{"formula": "Ta4BeAl", "sg": "No. 124", "xc": "r2SCAN+rVV10", "equilibrium crystal shape (ECS) elongation": 1.03, "flatness of the equilibrium crystal habit": 1, "surface area fraction of the dominant form on the equilibrium crystal shape [%]": 35, "average surface energy of the equilibrium crystal shape [J m-2]": 3.15, "E_f of a 5 nm nanoparticle [eV/atom]": 0.146, "particle sphericity from the Wulff construction": 0.98}